First-principles data

A (010) slab of Nb5V (C2/m) (13.6 Å slab) was studied in HSE12s, where its density of states within about 0.2 eV of the Fermi level equals 1.162 states/eV per atom.
A (11-20) slab of La3ZnN (R-3c) (14.1 Å slab) was studied in DFT-HSE06, where its density of states within about 0.2 eV of the Fermi level equals 0.559 states/eV per atom.
A (11-20) slab of Hf4C2SiGe (P-6m2) (8.1 Å slab) was studied in DFT-PBEsol, where its density of states within about 0.2 eV of the Fermi level equals 0.515 states/eV per atom.
Within DFT-PBEsol, a thin film exposing the (100) face of InSnBi (approx. thickness 9 Å, Au instead of the outermost In) (remark: doubtful) is found to have a density of states within about 0.2 eV of the Fermi level of 0.527 states/eV per atom.
Within EV93, the (10-11) surface of BaGa2Ge2 (P-3m1) (10.0 Å film) is found to have a density of states within about 0.2 eV of the Fermi level of 0.107 states/eV per atom.
The (100) surface of NbIr2Cu (I4/mmm) (7.9 Å film) was studied in DFT-PBEsol, where its density of states within about 0.2 eV of the Fermi level equals 0.880 states/eV per atom.
Within OFR2, CsCl-type LaTl is found to have a density of states within about 0.2 eV of the Fermi level of 0.844 states/eV per atom and a mean Fermi velocity of 2.991 10⁵ m/s.
Within SCAN+rVV10, Ti2TaGe2 (P4/mbm) is found to have a density of states within about 0.2 eV of the Fermi level of 0.431 states/eV per atom.
Within DFT-PBEsol, a (0001) slab of V3C2 (R-3c) (9.1 Å slab) is found to have a density of states within about 0.2 eV of the Fermi level of 0.899 states/eV per atom.
A (10-10) slab of Hf5MoN6 (P-62m) (9.2 Å slab) was studied in r2SCAN+SOC, where its density of states within about 0.2 eV of the Fermi level equals 0.408 states/eV per atom.
Within r2SCAN+rVV10, a (010) slab of Sr2Ni2Sn2N (C2/m) (10.4 Å slab) is found to have a density of states within about 0.2 eV of the Fermi level of 0.470 states/eV per atom.
A (10-10) slab of Sc6PtSe2 (P-62m) (12.9 Å slab) was studied in DFT-r2SCAN, where its density of states within about 0.2 eV of the Fermi level equals 0.992 states/eV per atom.
VCr4Al (P4/mmm) was studied in DFT (LDA), where its density of states within about 0.2 eV of the Fermi level equals 1.043 states/eV per atom and its largest spin moment on one atom equals 0.000 μB.
Within optB86b-vdW, a thin film exposing the (110) face of Ru2Rh2NiAl5 (thickness: approx. 8 Å) is found to have a density of states within about 0.2 eV of the Fermi level of 0.531 states/eV per atom.
Within DFT-PBEsol, a (100) slab of TiTaSb (I4/mmm) (4.0 Å slab) is found to have a density of states within about 0.2 eV of the Fermi level of 1.333 states/eV per atom.
Rb2LaOsO6 (Fm-3m) was studied in DFT-HSE06, where its density of states within about 0.2 eV of the Fermi level equals 0.378 states/eV per atom.